Calculated properties

formula	symmetry	method	remark	ω_max(Γ) [cm⁻¹]
Bi3Sc4Te	Cmmm	r2SCAN+rVV10	without LO-TO splitting	227